| Compound | Space group | System | Theory | Remark | Result |
|---|---|---|---|---|---|
| tetragonal ordered Ge0.25Si0.75 | #115 | Sc at the Ge position, alloy with an ordered atomic arrangement | r2SCAN meta-GGA | - | unpaired electrons (charge +1) 0.0; unpaired electrons (charge 0) 1; unpaired electrons (charge -1) 0.0; local moment on the Sc atom (charge 0, in its PAW sphere) 0.19 μB |
| α-diarsenic tritelluride | #12 | C at an interstitial site | r2SCAN+rVV10 | the spin is unsure; a lower state may be missing | unpaired electrons (charge +4) 0.0; unpaired electrons (charge +2) 0.0; unpaired electrons (charge +1) 1; unpaired electrons (charge 0) 0.0; local moment on the C atom (charge +1, in its PAW sphere) 0.21 μB |
| 2H-tungsten(IV) sulfide | - | Cl at the S position | r2SCAN+rVV10 | - | unpaired electrons (charge +1) 0.0; unpaired electrons (charge 0) 1; unpaired electrons (charge -1) 0.0; local moment on the Cl atom (charge 0, in its PAW sphere) 0.07 μB |
| gallium(III) antimonide-I | - | W at the Ga position | r2SCAN+rVV10 | the spin is unsure | unpaired electrons (charge +1) 2; local moment on the W atom (charge +1, in its PAW sphere) 1.72 μB |
| ferroelectric orthorhombic hafnium(IV) oxide | - | B at the Hf position | r2SCAN meta-GGA | - | unpaired electrons (charge +3) 0.0; unpaired electrons (charge +2) 1; unpaired electrons (charge +1) 0.0; unpaired electrons (charge 0) 1; unpaired electrons (charge -1) 0.0; local moment on the B atom (charge +2, in its PAW sphere) -0.01 μB |
| cubic boron monophosphide | - | Na at the B position | r2SCAN meta-GGA | - | unpaired electrons (charge +2) 0.0; unpaired electrons (charge +1) 1; unpaired electrons (charge 0) 0.0; unpaired electrons (charge -1) 1; unpaired electrons (charge -2) 0.0; local moment on the Na atom (charge +1, in its PAW sphere) 0.01 μB |
| ordered inverse spinel dizinc stannate | #91 | Sr at the Sn position | r2SCAN meta-GGA | - | unpaired electrons (charge 0) 0.0; unpaired electrons (charge -1) 1; unpaired electrons (charge -2) 0.0 |
| 3C-SiC | F-43m | interstitial Ru | r2SCAN meta-GGA | a lower state may be missing; the spin is unsure | unpaired electrons (charge +2) 0.0; unpaired electrons (charge +1) 1; local moment on the Ru atom (charge +1, in its PAW sphere) 0.12 μB |
| wurtzite BeO | P63mc | Hf on Be's site | r2SCAN meta-GGA | the spin is unsure | unpaired electrons (charge +2) 0.0; unpaired electrons (charge +1) 1; unpaired electrons (charge 0) 2; unpaired electrons (charge -1) 1; unpaired electrons (charge -3) 1; unpaired electrons (charge -4) 0.0 |
| zincblende zinc telluride | - | Au at the Zn position | r2SCAN+rVV10 | - | unpaired electrons (charge 0) 1; unpaired electrons (charge -1) 0.0; local moment on the Au atom (charge 0, in its PAW sphere) 0.12 μB |
| rhombohedral YOF | R-3m | B on F's site | r2SCAN meta-GGA | the spin is unsure | unpaired electrons (charge -4) 0.0; local moment on the B atom (charge +1, in its PAW sphere) 0.32 μB; local moment on the B atom (charge 0, in its PAW sphere) 0.58 μB; local moment on the B atom (charge -2, in its PAW sphere) 0.62 μB; local moment on the B atom (charge -3, in its PAW sphere) 0.30 μB |
| 2H-tungsten(IV) selenide | - | Mn at an interstitial site | r2SCAN+rVV10 | a lower state may be missing | unpaired electrons (charge +2) 5; unpaired electrons (charge +1) 4; unpaired electrons (charge 0) 3; unpaired electrons (charge -1) 2; local moment on the Mn atom (charge +2, in its PAW sphere) 4.32 μB; local moment on the Mn atom (charge +1, in its PAW sphere) 4.00 μB |